{"compound": "COOH adsorbed on Ru(10-15) precovered with 2,3-dimethylbutadiene at 1.2 molecules per nm²", "system": "1.69 nm² cell, dmbd: 2,3-dimethylbutadiene", "method": "optB88-vdW//rev-vdW-DF2", "remark": "the same calculation in rev-vdW-DF2 missed its lab check on clean surfaces", "formation energy referenced to gas-phase H2O, CH4 and H2 [eV]": 0.62}
{"compound": "a-GaZnO (Ga:Zn = 2:1)", "system": "O atom (bonded to 3 Ga; 3.07 Å from the defect) at an O vacancy (charge +2; the missing O was bonded to 2 Ga and 1 Zn; nearest metals Zn at 2.6 Å, Zn at 3.0 Å, Ga at 3.1 Å, Ga at 3.2 Å and Ga at 3.6 Å)", "method": "r²SCAN", "remark": "such values missed their lab check; a learned potential made the glass", "nuclear quadrupole coupling constant C_Q of ¹⁷O [MHz]": 6.04, "quadrupolar asymmetry": 0.36}
{"compound": "clean m-HfO2(-111)", "system": "F atom (bonded to 2 Hf of the surface; F-surface Hf 2.11 to 2.14 Å) of the adsorbed product of the step WF5* → WF4* + F* (earlier: WF6 dissociates at its bond to F), coverage = 0.76/nm2", "method": "HSE06 ΔSCF on r²SCAN+rVV10 geometries", "remark": "its lab check passed, but had no case like this; the product may have lower forms", "F 1s core-level binding energy (CLBE, from the surface's pre-adsorption vacuum level, aligned to one measured peak) [eV]": 690.38}
{"compound": "surface reaction cyclo[CH(SiI)CHCHCHCH]* → (Cp)* + SiI* over Ni/Si-terminated NiSi(010), axis setting b < a < c", "method": "r²SCAN+rVV10//rev-vdW-DF2", "remark": "the same calculation in rev-vdW-DF2 missed its lab check", "ETS − EIS, with the adsorbed reactant as initial state [eV]": 0.82}